Calculated properties

With DLPNO-CCSD(T)/CBS//B3LYP-D4 plus ωB97M-V/SMD solvation, we obtain for HF-mediated Si–O bond scission in the SiO2 model cluster SiF3-OSi(OH)3 in water (no additional explicit waters, 1 M etchant, associative pathway) (remark: this method missed its lab check; no saddle was found, so a constrained structure stands in for it) a Gibbs energy of the Si–O cleavage transition state (TS2) at 25 °C measured from the reactants at infinite separation of 17.9 kJ/mol.